Calculated properties

vitreous MgAl2O4, one Ne atom, at one cell's lowest site, centred 2.49 Å from the nearest atom of the undisturbed glass, closest contact Ne to Mg 2.50 Å; r2SCAN+rVV10 (remark: not checked against measurements; a learned potential made the glass); gas insertion energy E_ins (w.r.t. the free gas, negative for binding): 0.02 eV; change in zero-point energy on dissolution: 0.03 eV
amorphous In-Ga-Zn oxide (In:Ga:Zn = 2:1:2), In atom (bonded to 4 O; 3.52 Å from the defect) at interstitial H (charge -1; as a hydroxyl; nearest metals Zn at 2.6 Å, Zn at 2.7 Å, In at 2.7 Å, Ga at 3.0 Å and Zn at 3.2 Å); r2SCAN (remark: not checked against measurements; a learned potential made the glass; it may ionize in a larger cell; metals trap two of the electrons, and in HSE06 such forms are almost never as stable as charge +1; includes a lasting rearrangement of the glass; without the cell's charged background, about 0.2 eV higher per unit of positive charge; with the core hole its sign may differ); In 1s BE shift (initial state only) vs. mean In BE of the defect-free film: 0.05 eV; defect-induced initial-state shift in the In 1s binding energy of the same atom: -0.04 eV
Ge dangling-bond centre with two Ge and one Si neighbours near the interface of SiO2 and relaxed Si0.25Ge0.75(001), 0.5 Å into the Si0.25Ge0.75 from interface 2, total charge 0, reaction: Ge• + HF → Ge-F + H; HISS + transition-state theory with a kT/h prefactor (remark: one path at one site in one model; a route with other bond changes is lower; not checked against measurements); log10 kf (kf in s⁻¹, ZPE-corrected) at 125 °C: -10.8; log10 kf (kf in s⁻¹, ZPE-corrected) at 400 °C: -0.9; log10 kr (s⁻¹, ZPE-corrected, T = 125 °C): 4.2; log10 kr (s⁻¹, ZPE-corrected, T = 400 °C): 8.0
beta-Si3N4 (P63/m), P on Si's site next to Ti on Si's site, charge -2, spin 1/2, about C1 symmetry, nucleus: N with 1 P at 1.66 Å, 1 Si at 1.69 Å and 1 Ti at 1.94 Å, 1.94 Å from the atom with the most spin; HSE06; ¹⁴N principal hyperfine coupling constant (smallest in magnitude): -3.99 MHz; nitrogen-14 hyperfine interaction tensor eigenvalue with the middle absolute value: -4.54 MHz; largest-magnitude principal value of the ¹⁴N hyperfine tensor: -6.15 MHz; core contribution to A_iso(¹⁴N): 0.58 MHz
protonolysis intermediate (PtF6 + HI → PtF5I + HF, gas phase), triplet, whose only reacting bonds are the old Pt-F and the new H-F; ωB97X-D3(BJ); order of the additional fluorine-hydrogen bond between the two reacting species from Mayer analysis: 0.14; Hirshfeld charge of the first reactant fragment: -0.64 e; spin density summed over the first reactant's atoms: 0.38
amorphous indium-gallium oxide (1:2 In:Ga), O atom (bonded to 1 In and 2 Ga; 3.54 Å from the defect) at an O vacancy holding one H (charge +1; as H on metal; the missing O was bonded to 1 In and 2 Ga; nearest metals Ga at 1.7 Å, In at 2.0 Å, Ga at 2.6 Å, Ga at 3.3 Å and In at 3.4 Å); HSE06 on r2SCAN geometries (remark: such values missed their lab check; a learned potential made the glass); ¹⁷O QCC (C_Q): 6.52 MHz
planar-constrained hexagonal h-GaN with 8.33% of the cations replaced by Sr and 8.33% by Si, stress-free, one quasi-random Ga40Sr4Si4N48 cell; r2SCAN+rVV10; V per cation: 23.02 Å³; ratio of lattice constants c/a: 1.371
H_i near the interfaces of Hf0.5Zr0.5O2 with a SiO2 interlayer on Si(001), 0.7 Å into the amorphous SiO2 from interface 2, the first interface of SiO2 with Hf0.5Zr0.5O2, bonded to 1 O at charge +1, bonded to 1 Hf at charge -1, Fermi level at the VBM of Si, against H2 molecules; HSE06 (remark: one site in one model; the H stays a proton, with its electrons on the stack's own atoms; not checked against measurements); formation energy, charge state 0: 2.14 eV
bare (110) surface of rutile SnO2, F atom (in F5Mo; bonded to Mo; F-Mo 1.82 Å; one of 3 alike) of reacted MoF6 (split into F5Mo (on O and Sn) and F (on Sn)), coverage 0.78 per nm²; r2SCAN ΔSCF on r2SCAN+rVV10 geometries (remark: not checked against measurements; other products may be lower); initial-state component of the F 1s binding energy shift with respect to F bound to Mo in gaseous MoF6: 0.43 eV
antiparallel MgBr2 (top)/HfSe2 (bottom) bilayer during a lateral shift from AbC AcB to AbC BaC stacking, sites lettered from the bottom, anions in capitals, strained to a common lattice; rev-vdW-DF2 (remark: not checked against measurements; sensitive to the choice of valence shells); interlayer binding energy per area in AbC AcB stacking: 15.26 meV/Å^2; Eb for sliding out of AbC AcB stacking: 15.91 meV per unit cell; energy barrier per unit area for interlayer sliding away from AbC AcB stacking: 1.293 meV/Å^2; Eb for sliding out of AbC BaC stacking: 7.86 meV per unit cell; peak interlayer shear stress (AbC AcB start): 275 MPa
hydroxylated anatase TiO2(001) slab with 4.7 terminally bound OH per nm² of surface, C atom (in C2H6Ga; bonded to 3 H and Ga; one of 2 alike) of the adsorbed product of the step O-H* + GaMe3 → O-GaMe2* + CH4, coverage 0.78 per nm²; HSE06 ΔSCF on r2SCAN+rVV10 geometries (remark: its lab check passed, but had no case like this; the real surface's full reconstruction is left out; the product may have lower forms); BE(C 1s) relative to E_vac of the surface prior to adsorption (single-line experimental calibration): 288.67 eV
amorphous gallium-zinc oxide (1:5 Ga:Zn), Zn atom (bonded to 4 O; 3.56 Å from the defect) at interstitial H (charge +1; as a hydroxyl; nearest metals Zn at 2.3 Å, Zn at 2.4 Å, Zn at 2.4 Å, Ga at 2.6 Å and Zn at 3.1 Å); r2SCAN (remark: such values missed their lab check; a learned potential made the glass; includes a lasting rearrangement of the glass); C_Q (e²qQ/h) of ⁶⁷Zn: 23.4 MHz; EFG asymmetry parameter η: 0.53
fluorine substituting for oxygen in amorphous indium gallium zinc oxide (In:Ga:Zn = 3:2:1), at an O site originally bonded to Zn at 2.01 Å, In at 2.04 Å, In at 2.10 Å; HSE06 (remark: a learned potential made the glass; not checked against measurements; one site in one model); Fermi level, counted upwards from the conduction band minimum, at which the ion takes two electrons and parts into a neutral O vacancy and a distant ion (charge +1): 0.59 eV
Zn2SnO4 (P4122) with Mo on 3.12% of the Zn sites (7.7×10²⁰ cm⁻³), periodic array of neutral dopants, site beside 6 O, at the undoped r2SCAN lattice, no spin-orbit coupling; r2SCAN (remark: the same calculation in HSE06 missed its lab check); theoretical Δ(EC − EV) of the pristine host with the same density n of jellium-compensated electrons: -0.010 eV; optical band gap widening (undoped host, same electron concentration, jellium background): 0.955 eV; electron optical effective mass (undoped host, same electron concentration, jellium background): 0.398 mₑ; bare plasma energy of the jellium-doped host at the same electron density: 1.63 eV
HCOOH* decomposition to HCOO* and H* on the (10-15) face of ruthenium carrying 1.8 acetylacetonate groups per square nanometer, 1.69 nm² cell, acac: acetylacetonate; rev-vdW-DF2 (remark: this method missed its lab check on clean surfaces' barriers; the barrier may be far too high, as the path may not begin at the reactant's lowest pose); ETS − EIS, with the adsorbed reactant as initial state: 0.44 eV; reverse barrier height, Eb,rev, from products at infinite separation on the surface: 1.60 eV
shorted capacitor of polar (Pca21) Hf0.5Zr0.5O2 (001) on Ti-ended TiN(111) and under Pd(111), 8 cation planes thick, ordered alloy, rock-salt TiN and fcc Pd strained to fit the film, abrupt single-domain model, polarization counted from cubic fluorite; TASK on r2SCAN+rVV10 geometries (remark: not checked against measurements; the top electrode is strained by up to 5.4%); shift in the average of the top and bottom electron barriers on switching the polarization from down to up: 1.16 eV